Simulation summary

- 4H-SiC, S-Ti pair (S(C)–Ti(Si)), 4H polytype, +2 charge state, at the C site with 4 Si neighbors at 1.89 Å and the Si site with 4 C neighbors at 1.88–1.89 Å: r2SCAN meta-GGA (remark: such values missed their lab check) Si 2p initial-state CLS (binding-energy scale, perfect-crystal reference) of one atom at a distance of 5.5 Å from the defect centre 0.99 eV